Simulation summary

1. InGa2AsP2 (Imm2), temperature: 300, carriers: holes, doping: 19: r2SCAN's bands with HSE06's correction to the gap (with spin-orbit coupling) calculated band gap with SOC 1.58 eV
2. rhombohedral MgSb<sub>2</sub>I<sub>2</sub> (R-3m, rhombohedral), temperature: 300, bands: hse06, carriers: holes, doping: 19: derived from HSE06 and from r2SCAN's bands fitted to HSE06's (with spin-orbit coupling) calculated band gap with SOC 1.56 eV
3. monoclinic Nb<sub>3</sub>K<sub>3</sub>RbSbO<sub>12</sub> (Cm, monoclinic): PBE0 calculated band gap with SOC 4.46 eV, mass per unit volume 5.17 g/cm³
4. trigonal Cd<sub>2</sub>AgLuSe<sub>4</sub> (P3m1, trigonal), temperature: 300, bands: hse06, carriers: electrons, doping: 19: derived from HSE06 and from r2SCAN's bands fitted to HSE06's (with spin-orbit coupling) calculated band gap with SOC 1.62 eV